DFT results

Compound  Case  Theory  ⁶⁹Ga quadrupolar coupling constant C$_{Q}$ [MHz]  Atomic spin population (Voronoi partitioning) [electrons]
wurtzite gallium mononitride  (Mn$_{\mathrm{Ga}}$ + Zn$_{\mathrm{Ga}}$) complex, charge -1, spin 2, about Cs symmetry, nucleus: Ga with 4 N at 1.92 to 1.95 Å, 3.2 Å from the atom with the most spin, mean of 2 alike  PBEsol on HSE06 geometries  -3.86  0.015
monoclinic gallium sesquioxide  (Li$_{\mathrm{Ga}}$ + V$_{\mathrm{O}}$) complex, charge +2, spin 1, on the Ga site with 4 O at a mean 1.84 Å and the O site with 3 Ga at a mean 1.91 Å, about Cs symmetry, nucleus: Ga with 4 O at 1.83 to 1.87 Å, 3.31 Å from the atom with the most spin, mean of 2 alike  PBEsol on HSE06 geometries  17.9  -0.001